Simulation summary

- Cl6RaS (R-3m): r2SCAN+rVV10 density ρ 3.80 g cm⁻³, decomposition energy ΔE_d (compound minus competing phases) 76 meV per atom, cohesive energy of the solid 2.80 eV/atom
- CClHgNS (Pnma): r2SCAN+D4 density ρ 4.52 g cm⁻³, decomposition energy ΔE_d (compound minus competing phases) 265 meV per atom
- ClINbS2 (P-1): optB86b-vdW density ρ 4.25 g cm⁻³, decomposition energy ΔE_d (compound minus competing phases) 6 meV per atom
- Li6SiTl2 (Cmmm): DFT (r2SCAN) density ρ 4.60 g cm⁻³, cohesive energy of the solid 2.22 eV/atom, D(E_F) 0.358 per eV per atom
- Ba2Mg17 (R-3m): DFT (r2SCAN) density ρ 2.26 g cm⁻³, decomposition energy ΔE_d (compound minus competing phases) -7 meV per atom, cohesive energy of the solid 1.81 eV/atom, D(E_F) 0.51 per eV per atom
- Ca4Mn3O10 (Pbca): r2SCAN+U density ρ 4.37 g cm⁻³, decomposition energy ΔE_d (compound minus competing phases) 7 meV per atom
- As2Be3 (Pn-3m): r2SCAN+rVV10 density ρ 4.01 g cm⁻³, decomposition energy ΔE_d (compound minus competing phases) 192 meV per atom, cohesive energy of the solid 3.54 eV/atom
- NaAuF4 (P4/mbm): DFT (r2SCAN) density ρ 5.87 g cm⁻³, decomposition energy ΔE_d (compound minus competing phases) 18 meV per atom, cohesive energy of the solid 3.23 eV/atom; vs experiment: NaAuF4 (KBrF4 type, I4/mcm): density = 5.88 g/cm³ (powder, X-ray density)
- CdCl (Immm): r2SCAN+rVV10 density ρ 4.40 g cm⁻³, decomposition energy ΔE_d (compound minus competing phases) 74 meV per atom, cohesive energy of the solid 2.32 eV/atom
- AlCl5Li2 (P-1): r2SCAN+rVV10 density ρ 2.12 g cm⁻³, decomposition energy ΔE_d (compound minus competing phases) 17 meV per atom, cohesive energy of the solid 3.68 eV/atom
- Au5BaCa2 (Cmmm): DFT (r2SCAN) density ρ 9.89 g cm⁻³, decomposition energy ΔE_d (compound minus competing phases) 57 meV per atom, cohesive energy of the solid 3.67 eV/atom, D(E_F) 0.25 per eV per atom
- CuPdZn (P4mm): DFT (r2SCAN) density ρ 9.92 g cm⁻³, cohesive energy of the solid 3.49 eV/atom, D(E_F) 0.288 per eV per atom